Formula  System  Theory  Remark  Rh 3d5/2 core-electron binding energy (CEBE) from E_F on a scale anchored to one measured line [eV]  Rh 3d5/2 chemical shift referenced to the substrate's own Rh 3d5/2 line [eV]
Rh(111) (clean surface)  surface Rh atom (bonded to 9 Rh, and to O and C of the adsorbate; level with the adsorbate-free surface's top heavy atom) beside reacted W(CO)6 (split into C4O4W (on Rh) and 2 × CO (on Rh)), θ = 1.01 nm⁻²  PBEsol ΔSCF on r2SCAN+rVV10 geometries  its lab check passed, but had no case like this; other products may be lower  307.09  -0.13